r2SCAN run on rhombohedral Hf5S8 [R-3m], (01-12) facet, terminated by Hf3S4 over Hf2S4 and, on the other side, terminated by Hf2S4 over Hf3S4 finished: surface energy averaged over both terminations = 0.57 J m-2, average isotropic surface stress (positive = tensile) = 1.1 N/m
r2SCAN run on tetragonal ZnMnHf2 [P4/mmm], (100) facet, terminated by 2 Hf over MnZn and, on the other side, terminated by MnZn over 2 Hf finished: surface energy averaged over both terminations = 2.43 J m-2, average isotropic surface stress (positive = tensile) = 1.9 N/m
r2SCAN run on hexagonal CuTi5Sb3 [P63/mcm], (0001) facet, terminated by Ti2Cu over Ti3Sb3 and, on the other side, terminated by Ti3Sb3 over Ti2Cu finished: surface energy averaged over both terminations = 1.46 J m-2, average isotropic surface stress (positive = tensile) = 1.6 N/m
r2SCAN run on beta-Pd3Mg, (100) facet, terminated by MgPd over 2 Pd and, on the other side, terminated by 2 Pd over MgPd finished: surface energy averaged over both terminations = 1.57 J m-2, average isotropic surface stress (positive = tensile) = 2.0 N/m
r2SCAN run on monoclinic Ta2Hf2C3 [C2/m], (100) facet, terminated by C over HfTa and, on the other side, terminated by HfTa over 2 C finished: surface energy averaged over both terminations = 3.24 J m-2, average isotropic surface stress (positive = tensile) = 0.8 N/m
r2SCAN run on tetragonal MoNb7 [P4/mmm], (100) facet, terminated by Nb3Mo over 4 Nb and, on the other side, terminated by 4 Nb over Nb3Mo finished: surface energy averaged over both terminations = 2.66 J m-2, average isotropic surface stress (positive = tensile) = 0.6 N/m
r2SCAN+rVV10 run on Y2ZnSe4 [Fd-3m], (100) surface, ending in half a plane of Zn over Y2Se4 finished: surface energy averaged over both terminations = 0.64 J m-2, offset of occupied surface levels above the VB edge = 0.32 eV, average isotropic surface stress (positive = tensile) = -0.1 N/m
r2SCAN+rVV10 run on In5SnSb3Te [P1], (1-11) surface, ending in 3 In (out of 5 In) over SnSb3Te and, on the other side, ending in 2 In (out of 5 In) over SnSb3Te finished: surface energy averaged over both terminations = 0.73 J m-2, average isotropic surface stress (positive = tensile) = 1.0 N/m